amorphous SiO2 bearing 4.1 OH groups per square nanometer, adsorbed product of the step O-SiPh(OMe)2* + H2O → O-SiPh(OH)(OMe)* + MeOH (earlier: SiPh(OMe)3 binds at O-H and loses OMe as MeOH), at a coverage of 0.69/nm² by r2SCAN on r2SCAN+rVV10 geometries (remark: one small patch, and a learned potential made the glass; the surface is metastable, as it has a lower form; the product may have lower forms) → change in vacuum level on adsorption (after minus before) -0.34 eV
N adatom on Mo(110) already carrying 10.7 O atoms/nm², simulation cell of 1.12 nm² in the surface plane by rev-vdW-DF2 (remark: the layer rearranges into a higher form than its reference, and a lower one may exist; the layer has a lower arrangement that the search missed) → minimum bond length from adsorbed-species nitrogen to surface molybdenum 1.96 Å
a free-standing (101) film of 8 cation layers cut from polar orthorhombic (Pca21) Hf0.5Zr0.5O2, polar axis c, Hf and Zr in alternate planes, 1×2 cell, with 1 × (F⁻ added on the positive face and O replaced by F on the negative face) per 74 Å² cell by LDA on r2SCAN+rVV10 geometries (remark: not checked against measurements; includes the effect of the field from its faces' net charge) → slab excess energy over the bulk crystal and isolated HF and H2O at 0 K, divided by the combined area of both faces 1.551 J/m^2, energy measured from bulk monoclinic (P21/c) and reservoirs of free HF and H2O at 0 K 488.8 meV per cation, formation energy per surface charge pair from the bare film and HF, with H2O as byproduct (negative values are favorable) -4.634 eV
w-GaN:La with La at 41.7% of cation sites, zero external stress, random alloy modelled by one Ga28La20N48 SQS, no domain walls by r2SCAN+rVV10 → frozen-ion piezoelectric stress coefficient e33 -0.96 C/m2, e33 (internal-strain contribution) 2.22 C/m2, clamped-ion elastic constant C33 281 GPa
2×1-reconstructed Si(001), otherwise H-terminated, reaction F* + H* → HF(g) (recombinative desorption) at neighbouring atoms of two dimers in one row (Ge-F and Ge-H), 2.36 nm² slab cell by HSE06-D3(BJ)//r2SCAN+rVV10 with a ωB97M-V cluster correction (remark: r2SCAN+rVV10 missed its lab check on barriers; a state with two lone dangling bonds may have a lower, spin-polarized form) → barrier height 2.04 eV, energy barrier of the reverse surface reaction, from adsorbed products 0.26 eV
an extra Ru atom in amorphous HfSiO4, charge 0, mean over cells by r2SCAN meta-GGA (remark: a learned potential made the glass; an electronic state is unsure) → Bader atomic charge of Ru at the TS of the hop 0.28 e, transition-state total magnetic moment for migration 2 μ_B, nearest-neighbor distance of Ru at the transition state of migration 2.16 Å, strain energy of the glass at the transition state of migration 1.32 eV
dissociation of adsorbed CH2CHCH2 into adsorbed CH2CHCH and H on Co/Si-terminated CoSi(100) at a preadsorbed Si coverage of 13.7 nm⁻², simulation cell of 1.17 nm² in the surface plane by RPBE//rev-vdW-DF2 (remark: not checked against measurements; the surface itself rearranges; the layer rearranges into a higher form than its reference, and a lower one may exist) → energy change of the surface reaction, each species adsorbed on its own -0.02 eV
aluminum-doped TiO2 anatase with interstitial hydrogen (1 Al in place of Ti and 1 H_int in 8 formula units), most stable of the configurations tested, unstressed, P1 space group, axes in the ideal anatase setting with a ≤ b by r2SCAN+rVV10 (remark: not checked against measurements; includes local shifts around the defects) → site-averaged Ti polar displacement δa 0.020 Å, avg. Ti polar shift ∥ b 0.017 Å, mean Ti polar displacement ⟨uc⟩ 0.035 Å, P_ionic from formal oxidation states 5.1 μC/cm2
an isolated pair of neutral P and Se atoms, lowest electronic state found, relative to the separate atoms by scalar-relativistic PBE0 (remark: not checked against measurements) → interatomic potential at 1.1 Å 58.79 eV, interatomic potential at 1.2 Å 37.32 eV, interatomic potential at 1.3 Å 22.42 eV, interatomic potential at 1.4 Å 12.30 eV, interatomic potential at 1.5 Å 5.625 eV, interatomic potential at 1.6 Å 1.346 eV
cubic Al [No. 225], Mg substituting for Al at an intrinsic stacking fault (ISF) on (111) by r2SCAN (VASP) (remark: not checked against measurements) → ΔE_seg (site adjacent to the fault plane, nearest position, negative = segregation favored) -0.034 eV
aqueous cleavage of the Si-O bond of Si(OSi(OH)3)F2-OSi(OH)3 (a cluster model of SiO2) by H3PO4, plus 3 explicit H2O, etchant conc. 1 M, proceeding associatively by LC-ωPBE-D3(BJ)/SMD//B3LYP-D4 (remark: this method missed its lab check) → Gibbs energy of activation at 25 °C taken as the largest increase from the reactants or any preceding minimum 43.4 kJ/mol, log10 of the Eyring rate constant per bond (s⁻¹) at 25 °C and 1 M etchant 5.2
near-interface Si dangling bond (back bonds: 2 Si, 1 O) in HfO2 on Si(001), 0.4 Å into the Si from interface 1, the upper (001) face of Si against HfO2, total charge +1, reaction: Si-H + H on an anion → bare Si + H2 by HSE06 hybrid DFT (remark: one path at one site in one model; this method missed its lab check) → initial-state energy relative to the isolated neutral dangling bond, gas-phase H2 and a hole at the Si valence-band maximum -2.53 eV
amorphous Si3N4 with surface densities of 4.3 NH2 and 4.3 NH per nm², reaction aniline → NHPh* + H* (by N-H scission, opening one of the surface's Si-N bonds), lateral cell area: 1.16 nm² by ωB97M-V//r2SCAN+rVV10 (remark: not checked against measurements; its edge-sharing tetrahedra may be unusually reactive; one patch of a glass that a learned potential made; the slab has a lower form) → reaction energy from the separated reactants to the adsorbed products -0.74 eV
gaseous AlMe2(SiCl3), name: dimethyl(trichlorosilyl)aluminium by binary-encounter-Bethe (BEB) theory on Hartree-Fock orbitals with an ωB97M-V threshold (remark: not checked against measurements) → maximum total electron-impact ionization cross section 20.6 Å², electron energy at the ionization cross section maximum 68 eV
adsorbate-free α-Fe2O3(01-12), reaction Fe(acac)* + Hacac(g) → Fe(acac)2* + H* (on O) at a top Fe atom (originally bonded to 5 O), lateral cell area of 1.35 nm² by HSE06-D3(BJ)//r2SCAN+rVV10 (remark: not checked against measurements; a state may be metastable; crowded by its periodic images) → reaction energy of the ligand's uptake -0.97 eV
pristine (110) facet of rutile-phase SnO2, etch step CH3Cl(g) → CH3 (on 1 O) + Cl (on 1 Sn) (CH3Cl breaking its C-Cl bond), periodic slab with a lateral area of 1.29 nm² by r2SCAN+rVV10 (remark: sensitive to the slab's thickness; charges from the smooth valence density) → net Bader charge on the atoms originating from the gas at the transition state 0.01 e, net charge of the gas-derived atoms from Bader analysis of the adsorbed product state 0.02 e
orthorhombic Al3Ni [No. 62], site-exchange disorder, long-range order parameter S = 0.00, with 1 fully ordered and 0 fully disordered by LDA on PBEsol geometries (remark: the lattice partly rebuilt itself on relaxing; a cell changed shape, which a film might not allow) → N(EF) 0.34 states/(eV atom), ΔE per atom with respect to the ideal crystal 0.162 eV/atom
hexagonal InN [No. 186], Sn substituting for In at the I1 intrinsic stacking fault on (0001), q = +1 by PBEsol on r2SCAN geometries (remark: not checked against measurements) → dopant segregation energy at the site closest to the fault plane, taken from the side of the polar fault with the lower dopant energy, negative values meaning segregation is favored 0.022 eV, minimum segregation energy over sites near the planar fault, for the side of the polar fault on which the defect has the lower energy, negative if bound to the fault 0.003 eV
o-Hf0.5Zr0.5O2(100) on a-SiO2, O atom (bonded to 1 Si at 1.61 Å and 1 Hf at 2.10 Å with an angle of 128°; 4.9 Å from the defect's centre; 0.7 Å into the amorphous SiO2 from the interface) at an O vacancy (charge 0; 0.4 Å into the orthorhombic Hf0.5Zr0.5O2 from the interface) in a stack by PBEsol ΔSCF on HSE06 geometries (remark: atoms' shifts narrowly missed their lab check; one small model of the interface; the alloy is an ordered stand-in) → ΔEB(O 1s) relative to the same atom in the defect-free system 0.04 eV, initial-state contribution to the O 1s core-level shift relative to the same atom without the defect 0.04 eV, O 1s chemical shift due to final-state effects, relative to the same atom in the defect-free system 0.00 eV
monoclinic YAl3N4 [No. 8], Sb_Al center, ordered alloy, Wyckoff position 2a, neighbors: 4 N, mean distance 1.96 Å, optimal growth conditions for incorporation on this site, element-referenced chemical potentials Sb: 0 eV, Al: -2.23 eV by r2SCAN with HSE06 band edges (remark: a lower state may be missing; the host itself is unstable; the chemical potentials are unsure; not checked against measurements) → defect formation energy of the -3 charge state for EF at the valence band edge 12.37 eV
isolated neutral Ti–Mn atom pair, for the lowest-energy unrestricted determinant found by scalar-relativistic r2SCAN (remark: spin-contaminated, so the true ground state's may differ) → excess of α over β electrons at an interatomic distance of 1.6 Å 1, excess of α over β electrons at an interatomic distance of 1.8 Å 1
amorphous InGaZnO4 bearing 6.9 OH groups per square nanometer, O atom (bonded to H and C, and to Ga of the surface; donating an H bond to O) of intact adsorbed EtOH, at a coverage of 0.86/nm² by r2SCAN ΔSCF on r2SCAN+rVV10 geometries (remark: its lab check passed, but had no case like this; one small patch, and a learned potential made the glass; the surface is metastable, as it has a lower form) → oxygen 1s ionisation energy referred to the adsorbate-free surface's vacuum level after calibration against a single measured line 537.50 eV, O 1s BE shift from the substrate signal 2.95 eV, initial-state contribution to the substrate-referenced oxygen 1s binding-energy shift 1.41 eV, core-hole screening contribution to the O 1s BE shift relative to the substrate signal 1.54 eV
isolated neutral Na–Zr atom pair, lowest state found, impact parameter b = 0, vs. Ecm by scalar-relativistic CCSD(T) (remark: not checked against measurements; less sure, as one determinant describes the pair poorly) → minimum approach distance at an energy of 1 eV 2.217 Å, minimum approach distance at an energy of 3 eV 1.910 Å
cubic Cu [No. 225], tensile axis ∥ [110], all other σij = 0 by r2SCAN meta-GGA → energy relative to the unstrained structure at 1% tensile strain 0.6 meV per atom, energy relative to the unstrained structure at 2.5% tensile strain 3.2 meV per atom, energy relative to the unstrained structure at 5% tensile strain 10.5 meV per atom, energy relative to the unstrained structure at 6.2% tensile strain 14.8 meV per atom, energy relative to the unstrained structure at 7.5% tensile strain 19.4 meV per atom, energy relative to the unstrained structure at 8.8% tensile strain 23.9 meV per atom
rock salt-type GaN:Zn,Si (12.5% Zn, 12.5% Si, relative to all cations), σ = 0, single SQS configuration, Ga36Zn6Si6N48 by r2SCAN meta-GGA (remark: the same calculation in HSE06 missed its lab check) → theoretical band gap Eg (counting any defect levels) 0.89 eV
gas-phase ion-pair formation e⁻ + Nb(O)Me2 → NbMe2⁺ + O⁻ + e⁻ by CCSD(T)//ωB97X-D3(BJ) (remark: not checked against measurements; some of this molecule's thresholds have a large triples correction) → thermodynamic threshold energy at 0 K 13.23 eV
amorphous In-Ga-Zn-O (In:Ga:Zn = 1:2:1), Ga atom (with a share of the trapped electrons; neighbours O at 1.90, 1.96 and 2.08 Å; nearest metal Zn at 2.38 Å; 4.02 Å from the defect) at an O vacancy holding one H (charge -1; as H on metal; the missing O was bonded to 1 In, 2 Ga and 1 Zn; nearest metals Zn at 1.8 Å, In at 2.2 Å, Ga at 2.4 Å, Ga at 3.1 Å and Zn at 3.4 Å) by r2SCAN meta-GGA (remark: a learned potential made the glass; it may ionize in a larger cell; metals trap two of the electrons, and in HSE06 such forms are almost never as stable as charge +1) → increase in s-electron count within the atomic sphere relative to the same atom without the defect 0.21
the gas-phase reaction CH3NHCHCH2 → CH2CHNH + CH3 by optB88-vdW//PBE0-D3(BJ) → molar reaction enthalpy at 298 K 287.4 kJ/mol
2H-MoS2 [No. 194], Pt_Mo center, chemical potentials referenced to the elemental phases by HSE06 hybrid DFT (remark: a hybrid suits this metal reservoir poorly; not checked against measurements) → formation energy with the Fermi level at midgap 4.92 eV, most stable charge state with the Fermi level at midgap -1 e, defect formation energy of the 0 charge state for EF at the valence band edge 5.00 eV, defect formation energy of the -1 charge state for EF at the valence band edge 5.65 eV, defect formation energy of the -2 charge state for EF at the valence band edge 7.04 eV
cubic Si [No. 227], Al substituting for Si at an intrinsic stacking fault (ISF) on (111), defect charge 0, associated charge carrier included, high-doping limit by r2SCAN (VASP) → Bader charge of Al at the site nearest the fault plane 1.9 e, distance from Al on the site closest to the fault plane to its nearest Si neighbor 2.423 Å, off-site shift Δr(Al) at the site closest to the fault 0.01 Å, Bader charge of Al far from the fault 1.9 e, minimum Al–Si distance far from the fault plane 2.411 Å, off-center displacement of Al far from the fault 0.00 Å
CH2C(CH2)CH2O(a) → CH2C(CH2)CHO(a) + H(a) on the Ru(10-11) facet by harmonic transition-state theory on r2SCAN+rVV10//rev-vdW-DF2 (remark: the same calculation in rev-vdW-DF2 missed its lab check on barriers; the saddle is mainly another motion than the bond's breaking) → log10 of the forward rate constant in s⁻¹ at 200 °C 8.6, log10 of the forward rate constant in s⁻¹ at 300 °C 9.3, log10 of the forward rate constant in s⁻¹ at 400 °C 9.8, lg(k_rev/s⁻¹) at 300 °C, site-normalised, unit coverages 2.4
Nb (single atom) / free-standing pristine 1L GaSe by RPBE on r2SCAN+rVV10 geometries (remark: the same calculation in r2SCAN+rVV10 missed its lab check; the top is a crossing of two electronic states; the highest hop lies on one face, not in the crossing) → relative energy of the permeation transition state (reference: isolated atom) -1.00 eV